Formula  Space group  System  Theory  Remark  Workfunction [eV]
Ni₃W₄  Cm, monoclinic  (010) surface, slab thickness = 6.6 Å  HSE06  doubtful: the cell's symmetry or starting geometry may have kept it from a lower structure  4.29
CuHfSc  -  slab cut parallel to the (100) plane, ~8 Å thick  PBEsol  -  3.53
Zn₂SrGeSi  I4mm, tetragonal  (100) surface, slab thickness = 4.3 Å  r2SCAN+SOC  -  3.36
Zn₂Pd₃Pt₂  C2/m, monoclinic  (100) surface, slab thickness = 8.7 Å  mBEEF  -  4.80
Ca2Pd6Sb  C2/m  (110) surface, 9.7 Å film  r2SCAN  -  3.28
PdMgF₄  Cmmm, orthorhombic  (010) surface, slab thickness = 6.7 Å  r2SCAN  -  7.22
W₂VGeSi₅  Fmm2, orthorhombic  (010) surface, slab thickness = 13.6 Å  PBEsol  -  4.39
In₄AsSb₃  C2/m, monoclinic  (010) surface, slab thickness = 4.2 Å  PBEsol  -  4.61
V3CoNi2  P4/mmm  (110) surface, 7.1 Å film  r2SCAN+rVV10  -  4.52
cerium monoxide  Fm3̄m, cubic  (001) surface, slab thickness = 12.3 Å  SCAN+rVV10  -  2.65
Zr₂ScMg  -  slab cut parallel to the (110) plane, ~9 Å thick  v2-sregTM  -  3.69
PtHg  P4/mmm  (110) surface, 4.2 Å film  SG4  -  4.83
In5S7  C2/m  (110) surface, 10.8 Å film  MS-B86bl  -  5.23
Pt₂YSrP₂  P3̄m1, trigonal  (112̄0) surface, slab thickness = 4.1 Å  HSE06  -  3.67
Al₆Fe₅  Immm, orthorhombic  (001) surface, slab thickness = 5.9 Å  r2SCAN  doubtful  4.71
CuTiHf  P4/mmm, tetragonal  (110) surface, slab thickness = 8.6 Å  HISS  -  4.11
Y3Sb2S  P-3m1  (10-10) surface, 14.4 Å film  MVS  -  3.23
Al₅Rh₄Ti  P4/mmm, tetragonal  (110) surface, slab thickness = 8.3 Å  HSE06  -  4.57
In5PAs4  I4/mmm  (100) surface, 6.0 Å film  PBEsol  -  4.61
InCuAu₃  -  slab cut parallel to the (100) plane, about 8 Å thick, orientation given in the ordered crystal's axes, with silver in place of the outermost indium  r2SCAN  -  4.77
RuIn3  P42/mnm  (100) surface, 14.0 Å film  PBEsol  -  4.10
YPt3As  I4mm  (100) surface, 10.0 Å film  HISS  -  4.02
Sn₂NbS₆  -  ultrathin sheet  r2SCAN-L  -  6.03
Hf6AgSb2  P-62m  (10-10) surface, 6.7 Å film  r2SCAN  -  4.07
Cu3GeO4  -  (010) film, about 11 Å thick (on the ordered crystal's own axes)  r2SCAN  -  5.03
HfNb2P  Cmcm  (010) surface, 14.7 Å film  PBEsol  -  3.84
VMoTiO₆  P4₂nm, tetragonal  (100) surface, slab thickness = 4.7 Å  HSE06  doubtful: this k-mesh is coarse for a metal  5.03
TiSc₄Sb₅  -  slab cut parallel to the (001) plane, t_film ≈ 14 Å, surface ∥ parent {100}_cubic, outermost Sc → Y  v2-sregTM  -  4.01
Au₂MgCa  R3̄m, rhombohedral  (112̄0) surface, slab thickness = 7.0 Å  mBEEF  -  3.24
Zn₅RhY₆  Cmmm, orthorhombic  (010) surface, slab thickness = 14.8 Å  r2SCAN  -  3.55
CuScMg₂  I4/mmm, tetragonal  (100) surface, slab thickness = 11.1 Å  PBEsol  -  3.54
Al₂Cu₄Ag  -  slab cut parallel to the (100) plane, about 8 Å thick, orientation given in the ordered crystal's axes, with nickel in place of the outermost silver  optB88-vdW  -  4.50